First-principles data

According to r2SCAN, V$_\text{La}^{0}$ in LaPtGe$_2$ in P2$_1$/m (cell size N$_{atoms}$ = 32) has a mean outward shift of the defect site's first shell of neighbours of -0.015 Å and a largest shift of a host atom of 0.125 Å.
At the SevenNet-0 (machine-learned potential) level, magnesium hafnate in R$\bar{3}$ shows a formation energy of -3.2 eV/atom.
At the HISS level, Zn$_\text{Pd}$ (next to 12 Cu) in Pd$_3$Cu$_7$ in P$\bar{1}$ (site fraction 1/9) shows a density of states within about 0.4 eV of the Fermi level of 0.203 states/eV per atom.
According to r2SCAN, a LaPt$_2$Ge(001) slab in Pnma (film thickness 8.8 Å) has a density of states within about 0.2 eV of the Fermi level of 0.349 states/eV per atom.
According to r2SCAN+rVV10, a Ti$_2$NbIn(110) slab in Fm$\bar{3}$m (film thickness 4.6 Å) has a density of states within about 0.2 eV of the Fermi level of 1.265 states/eV per atom.
According to HSE06, a La$_2$PtGa(100) slab in P2$_1$/m (film thickness 11.4 Å) (remark: doubtful: it includes the strain energy of another functional's geometry) has a surface energy of 0.9 J/m2.
When CdS (ZnS type) is measured, the formation enthalpy is -162 kJ/mol. At the HSE06 level, cadmium monosulfide in P4$_2$/mnm shows a formation energy of -0.8 eV/atom.
At the MACE-MPA-0 (machine-learned potential) level, FePt$_5$Zn$_4$ in P4/mmm (remark: without LO-TO splitting) shows a highest zone-center phonon of 222 cm-1.
At the LDA level, RuNi$_4$Si$_{10}$ in C2/m shows a density of states within about 0.4 eV of the Fermi level of 0.271 states/eV per atom.
At the r2SCAN+rVV10 level, Ge$_\text{Bi}$ in Zr$_6$RhBi$_2$ in P$\bar{6}$2m (site fraction 1/6) shows a density of states within about 0.4 eV of the Fermi level of 0.796 states/eV per atom.
According to PET-OMat-S (machine-learned potential), a Hf$_4$NiSi(101) slab in P4/mcc (film thickness 4.0 Å) has a surface energy of 1.9 J/m2.
According to r2SCAN, Ta3Mo in P21/m has a formation energy of -0.1 eV/atom.
At the r2SCAN level, a neutral Ga vacancy (site 4 of 5) in Ga5AlP3Sb3 in Pmm2 (24-atom cell, from the pure elements) shows a formation energy of 4.1 eV.
At the HSE06 level, a neutral Ni vacancy in Sc4NiCu3 in P4/mmm (32-atom cell, from the pure elements) (remark: doubtful: it includes the strain energy of another functional's geometry) shows a formation energy of 1.4 eV.
At the LDA level, As$_\text{Ge}$ (site 2 of 2) in GeNO$_2$ in Pm (site fraction 1/8) shows a net spin moment of the cell of 1 μB and a largest spin moment on one atom of 0.256 μB.
According to PET-MAD-S 1.6 (machine-learned potential), Hf$_2$IrSi$_2$ in P4/mbm has a shear modulus (Hill average) of 96.58 GPa, a Young's modulus (Hill average) of 240.9 GPa, an elastic constant C11 of 303.9 GPa, an elastic constant C12 of 101.5 GPa, an elastic constant C13 of 108.5 GPa and an elastic constant C33 of 207.1 GPa.